DFT results

We ran r2SCAN meta-GGA on As_Al^× (site 1 of 7) in Al7P3As4 (space group R3m) (42-atom supercell) and found that its mean radial displacement of the defect's first coordination shell (positive outward) is 0.143 Å and its maximum displacement of a host atom from its unrelaxed position is 0.213 Å.
We ran CHGNet 0.3.0 (machine-learned potential) on a (110) slab of InMnNi2 (space group Fm-3m) (8.4 Å thick layer) and found that its surface energy per unit area is 0.76 J/m².
When the (010) surface of SiGe (space group Cm) (5.9 Å film, hydrogen-capped) is calculated with DFT-LDA, the ionization potential (IP) is 4.70 eV.
We ran BEEF-vdW on Sn2In3Ag3Cu4 (space group Cm) and found that its density of electronic states g(E) within roughly 0.4 eV on either side of the Fermi level is 0.360 states/eV per atom.
When Sn_As (site 1 of 2) in Ga5N2As2Sb (space group R3m) (substituted fraction x = 1/8) is calculated with HSE06 hybrid DFT, the calculated gap between the highest occupied and lowest unoccupied levels is 0.000 eV.
When a 2D sheet of stannous selenide (space group P21/m) (4-layer-thick film) is calculated with r²SCAN+rVV10, the mean NN distance is 2.742 Å, the geometric thickness (center to center of the outermost atoms) is 20.34 Å and the average interlayer spacing is 5.794 Å.
When Zr_Hf^× (next to 5 Hf, 4 Pd and 4 Zr) in Pd2ZrHf3 (space group P4mm) (24-atom supercell) is calculated with r2SCAN meta-GGA, the density of electronic states g(E) within roughly 0.4 eV on either side of the Fermi level is 0.639 states/eV per atom.
We ran SevenNet-0 (machine-learned potential) on InTeS (space group Cmcm) (remark: doubtful: it relaxed to a cell whose proportions differ from the given one's by over 8%) and found that its mean atomic volume is 28.3 Å^3/atom.
When Ni_Cr^× in NiIr9Cr2 (space group P4/mmm) (pure-element reservoirs, 48-atom supercell) is calculated with PET-OMat-S (machine-learned potential), the formation energy is 1.14 eV.
We ran DFT-LDA on SnIrNp (space group P-62m) and found that its density of electronic states g(E) within roughly 0.4 eV on either side of the Fermi level is 2.161 states/eV per atom, its spin polarization ratio near the Fermi energy is 83.58 % and its largest local magnetic moment (spin contribution) is 3.159 Bohr magnetons.
When the (11-20) surface of ScZn2 (space group P6/mmm) (10.7 Å film) is calculated with r2SCAN meta-GGA, the workfunction is 4.27 eV.
When a 2D sheet of uranium difluoride dioxide (space group R-3m) (3-layer-thick film) is calculated with r²SCAN+D3(BJ), the cleavage energy E_cl is 0.21 J/m².
We ran r²SCAN+SOC on Ca_In in rock-salt indium(II) selenide (substituted fraction x = 1/16) and found that its energy of substitution is -3.12 eV.
When a (001) slab of Ge2Si3 (space group C2/c) (15.5 Å film with H-terminated surfaces) is calculated with WC, the electron affinity χ is 3.65 eV.
When a thin film exposing the (100) face of lanthanum vanadium trioxide (≈8-Å-thick layer) is calculated with r2SCAN meta-GGA (remark: not the ground state), the ionization potential (IP) is 3.57 eV.
When v_Ca^× in Pt3RhCa2 (space group R-3m) (24-atom supercell) is calculated with DFT (PBEsol), the density of electronic states g(E) within roughly 0.4 eV on either side of the Fermi level is 0.501 states/eV per atom.
When Sr2ZnPBi (space group Cmc21) is calculated with r2SCAN meta-GGA, the unit cell dimension a is 4.438 Å, the b-axis length is 16.46 Å and the cell length c is 7.998 Å.
When Ga3N2P (space group Cmc21) is calculated with DFT-LDA (remark: doubtful: it includes the strain energy of another functional's geometry), the formation energy per atom is -0.49 eV per atom.
We ran r2SCAN meta-GGA on a thin film exposing the (100) face of dihafnium silicide (≈10-Å-thick layer) and found that its workfunction is 2.91 eV.
We ran HSE06 hybrid DFT on a 2D sheet of scandium(III) iodide and found that its electron affinity χ is 3.61 eV.
We ran SOGGA on ULi2Te3 (space group C2/m) and found that its magnetization M is 0.33 μB/atom.
We ran r2SCAN meta-GGA on a (100) slab of TaZrN3 (space group Pnma) (11.4 Å thick layer) and found that its ionization potential (IP) is 5.67 eV.
We ran EAM (force field) on Ta3W2Mo2 (space group P-1) and found that its mean atomic volume is 16.6 Å^3/atom.
When a (010) slab of Sn2GeSi (space group Pm) (6.4 Å film with H-terminated surfaces) is calculated with HSE06 hybrid DFT (remark: doubtful: it includes the strain energy of another functional's geometry), the surface energy referenced to the bulk and molecular H2 is 0.259 J/m².
We ran DFT (PBEsol) on Au6Pd3Mn2 (space group C2/m) and found that its unit cell dimension a is 8.944 Å, its b-axis length is 3.949 Å, its cell length c is 10.16 Å, its ρ_calc is 15.46 g cm⁻³, its mean NN distance is 2.778 Å and its conventional unit cell angle β is 105.5 degrees.
We ran HSE12 on a (11-20) slab of AlPtLa2 (space group R3m) (11.3 Å thick layer) (remark: doubtful: it includes the strain energy of another functional's geometry) and found that its surface energy per unit area is 1.10 J/m².
When Ta_Fe^× in FeTa2B2 (space group P4/mbm) (30-atom supercell) is calculated with HSE12s, the density of electronic states g(E) within roughly 0.4 eV on either side of the Fermi level is 0.196 states/eV per atom, the spin polarization ratio near the Fermi energy is -7.01 %, the cell spin magnetic moment is 12.79 Bohr magnetons and the largest local magnetic moment (spin contribution) is 3.136 Bohr magnetons.
We ran MS-B86bl on Cu_Zr^× (site 2 of 2) in GaCuZr (space group Imm2) (pure-element reservoirs, 24-atom supercell) (remark: doubtful: it includes the strain energy of another functional's geometry) and found that its formation energy is 2.24 eV.
When a 2D sheet of BiSb3S2Te4 (space group Pm) (2-layer-thick film) is calculated with PET-OMat-S+D3(BJ) (machine-learned potential), the cleavage energy E_cl is 0.37 J/m².
We ran HSE06 hybrid DFT on a neutral Ni vacancy (site 1 of 3) in Y2Ni4GeAs3 (space group P-4m2) (30-atom cell) and found that its density of electronic states g(E) within roughly 0.4 eV on either side of the Fermi level is 0.353 states/eV per atom.
We ran DFT (PBEsol) on Zn4AgAu3 (space group R-3m) and found that its formation energy per atom is -0.20 eV per atom.
We ran r2SCAN meta-GGA on Y substituting for Ti in L12 TiIr3 (space group Pm-3m) (1 in 8) and found that its unit cell dimension a is 3.881 Å, its average distance from the dopant site to its 12 nearest neighbors is 2.824 Å and its change in cell volume per atom is 1.799 %.